DFT results

Sn$_2$SiGeO$_8$ (Immm), substitutional phosphorus impurity at the oxygen site ($\mathrm{P_{O}}$) (next to 1 Ge, 1 Si and 1 Sn), 1 in 16 by mBJ -> total spin magnetic moment of the cell 1 Bohr magnetons, largest on-site spin moment 0.508 Bohr magnetons
Cu$_2$SeTe (Pmm2), isolated sheet, 3 layers by PBE+D3(BJ) -> density of states within about 0.2 eV of the Fermi energy 0.425 states/eV per atom
(010) ZrTi$_5$N$_6$ surface (C2/m), 4.6 Å film by r2SCAN+rVV10 -> density of states within about 0.2 eV of the Fermi energy 0.456 states/eV per atom
(110) RbNaF$_2$ surface (P4/mmm), 10.6 Å film by HSE06@PBE -> electron affinity 0.78 eV
Cd$_4$Zn$_4$Se$_3$Te$_5$ (Pm), substitutional gallium impurity at the cadmium site ($\mathrm{Ga_{Cd}}$) (site 4 of 4), 12.5% Ga by r²SCAN -> unit-cell parameter a 7.616 Å, lattice constant b 4.339 Å, unit-cell edge length c 14.40 Å, mean distance between the dopant and its 4 nearest neighbours 2.739 Å, per-atom volume change ΔV/V$_0$ -0.243 %
GaAlN2 (P3m1), (11-20) surface, 9.5 Å film by LDA -> calculated band gap E$_g$ 2.26 eV
Al$_5$PAs$_4$ (R3m) by PBE -> directionally averaged hole effective mass (harmonic mean) 0.260 m_0, isotropic shear modulus μ (Hill approximation) 41.20 GPa, Hill Young's modulus E$_H$ 103.4 GPa, elastic modulus C$_{11}$ 132.6 GPa, elastic modulus C$_{12}$ 42.98 GPa
YGaO$_3$ (R3c) by r²SCAN (remark: doubtful: it includes the strain energy of another functional's geometry) -> E$_{mix}$ (ref. Y$_2$O$_3$ and Ga$_2$O$_3$, both R-3c) 0.157 meV atom⁻¹